Q: What does optB88-vdW give for a Bi dopant on a Mo site (site 2 of 3) in TiMo₃S₂Se₆ (P3m1) (substituted fraction x = 1/12)?
A: The near-Fermi-level density of states (DOS, window half-width ≈ 0.4 eV) is 0.306 states/eV per atom.

Task: estimate the mBEEF result for Ru₅Si (P2/m).
Answer: near-Fermi-level density of states (DOS, window half-width ≈ 0.4 eV) 1.001 states/eV per atom

Q: What does HSE06 give for a Ga dopant on a B site in CaPt₃B (P-6m2) (substituted fraction x = 1/6)?
A: The near-Fermi-level density of states (DOS, window half-width ≈ 0.4 eV) is 0.167 states/eV per atom.

Task: estimate the MN12-L result for HfAuAg (P4/nmm).
Answer: near-Fermi-level density of states (DOS, window half-width ≈ 0.4 eV) 0.381 states/eV per atom

Task: estimate the r2SCAN+rVV10 result for neutral antisite Mn on the Ru sublattice (next to 12 Mn, 1 Nb and 3 Ru) in NbMn₈Ru₃ (P3m1) (36-site supercell) (remark: doubtful).
Answer: near-Fermi-level density of states (DOS, window half-width ≈ 0.4 eV) 0.977 states/eV per atom, spin polarization near EF 4.87 % and highest spin moment of any atom 3.611 μB

Q: What does HSE06 give for MgSc₂Sn (P4/mmm)?
A: The near-Fermi-level density of states (DOS, window half-width ≈ 0.4 eV) is 0.739 states/eV per atom.

Task: estimate the r2SCAN result for a Si dopant on a Ga site (site 1 of 4) in Mg₂Ga₉Al (P4/mmm) (substituted fraction x = 1/18).
Answer: near-Fermi-level density of states (DOS, window half-width ≈ 0.4 eV) 0.361 states/eV per atom

Q: What does PBEsol give for a Zn dopant on an In site in Mg₂InGa (P4/mmm) (with 12.5% zinc)?
A: The near-Fermi-level density of states (DOS, window half-width ≈ 0.4 eV) is 0.374 states/eV per atom.

Task: estimate the r2SCAN result for Hg substituting for Cd in YbCdGe (P31m) (1 in 9) (remark: doubtful: two programs disagree under PBEsol).
Answer: near-Fermi-level density of states (DOS, window half-width ≈ 0.4 eV) 3.108 states/eV per atom

Task: estimate the HSE12s result for Rh3Ni (Pm-3m).
Answer: near-Fermi-level density of states (DOS, window half-width ≈ 0.4 eV) 0.473 states/eV per atom, spin polarization near EF -55.94 % and highest spin moment of any atom 1.424 μB

Q: What does LDA give for famatinite Cu₃SbS₄ (I-42m)?
A: The near-Fermi-level density of states (DOS, window half-width ≈ 0.4 eV) is 0.263 states/eV per atom.

Q: What does PBEsol give for a neutral Al vacancy (next to 6 Al, 1 Ir and 6 Pd) in IrPd₃Al₄ (R3) (32-site supercell)?
A: The near-Fermi-level density of states (DOS, window half-width ≈ 0.4 eV) is 0.403 states/eV per atom.

Q: What does HSE06 give for neutral O in an interstitial position in LaRu (P6₃/mmc) (32-site supercell) (remark: doubtful)?
A: The near-Fermi-level density of states (DOS, window half-width ≈ 0.4 eV) is 0.364 states/eV per atom.

Task: estimate the HSE06 result for TaCo₃ (I4/mmm).
Answer: near-Fermi-level density of states (DOS, window half-width ≈ 0.4 eV) 0.463 states/eV per atom

Task: estimate the HSE06 result for a C dopant on a N site (site 2 of 7) in Zr₂Ti₄VN₇ (Imm2) (with 7.14% carbon).
Answer: near-Fermi-level density of states (DOS, window half-width ≈ 0.4 eV) 0.344 states/eV per atom

Q: What does HSE06 give for RuRhCo (P3m1) (remark: doubtful: the cells may be in different spin or electronic states, so their differences needn't come from the stated change)?
A: The near-Fermi-level density of states (DOS, window half-width ≈ 0.4 eV) is 0.729 states/eV per atom and the spin polarization near EF is -10.09 %.

Q: What does HSE06 give for Sn substituting for Al in Ni5Al (Cmmm) (1 in 6)?
A: The near-Fermi-level density of states (DOS, window half-width ≈ 0.4 eV) is 0.274 states/eV per atom, the spin polarization near EF is -18.31 %, the total magnetization of the cell is 18.73 μB and the highest spin moment of any atom is 0.818 μB.

Q: What does PBEsol give for a Cd dopant on an In site (site 3 of 3) in AgIn₅ (P4/mmm) (substituted fraction x = 1/20)?
A: The near-Fermi-level density of states (DOS, window half-width ≈ 0.4 eV) is 0.423 states/eV per atom.

Q: What does r2SCAN+SOC give for neutral antisite Y on the Pd sublattice (next to 8 Pd and 4 Y) in Y₂Pd₅Ag (I4/mmm) (32-site supercell)?
A: The near-Fermi-level density of states (DOS, window half-width ≈ 0.4 eV) is 0.275 states/eV per atom.

Q: What does HSE06 give for a Sn dopant on a Si site (site 3 of 3) in Pd₄GeSi₃ (Pm) (substituted fraction x = 1/12)?
A: The near-Fermi-level density of states (DOS, window half-width ≈ 0.4 eV) is 0.226 states/eV per atom.

Task: estimate the v2-sregTM result for a Pb dopant on an Ag site in Mg₅RhAg (P4/mmm) (substituted fraction x = 1/4).
Answer: near-Fermi-level density of states (DOS, window half-width ≈ 0.4 eV) 0.404 states/eV per atom

Task: estimate the r2SCAN-L result for a neutral Al vacancy (5-fold site) in LaAg2Al2 (P4/nmm) (40-atom cell).
Answer: near-Fermi-level density of states (DOS, window half-width ≈ 0.4 eV) 0.610 states/eV per atom

Q: What does PBEsol give for a neutral Ar interstitial in ScZr4Se8 (R-3m) (26-atom cell)?
A: The near-Fermi-level density of states (DOS, window half-width ≈ 0.4 eV) is 0.394 states/eV per atom.

Task: estimate the r2SCAN-L result for Ni₉SiSb₂ (P4/mmm).
Answer: near-Fermi-level density of states (DOS, window half-width ≈ 0.4 eV) 0.708 states/eV per atom